Computed values

Task: estimate the DFT-PBEsol result for a neutral silicon vacancy (V_{Si}) in TiSi (space group Cmmm) (Ti-rich limit, 32-atom supercell).
Answer: E_f 1.03 eV

As measured, Fe (δ, Im-3m) has a mean surface energy of 2.22 J/m² (high temperature, printed temperature unit doubtful).
Q: What does PET-OMat-S (machine-learned potential) give for the (111) Fe surface (space group Fm3̄m) (3.9 Å thick)?
A: The surface energy σ is 2.61 J/m2.

Q: What does DFT-PBEsol give for the (112̄0) Mg₂SSe surface (space group R3̄m) (7.5 Å thick)?
A: The surface energy σ is 0.83 J/m2.

Task: estimate the DFT-PBE result for a (11-20) film of GaAl2Sb3 (about 9 Å thick ({110} on the underlying cubic axes)).
Answer: electron affinity 4.08 eV